First-principles data

Formula  Functional  Remark  Energy of reaction with all species adsorbed separately [eV]
the reaction MoN* → Mo* + N* on Mo/N-terminated β-Mo2N(001)  optB88-vdW//rev-vdW-DF2  this method puts whole depositions too far uphill  0.26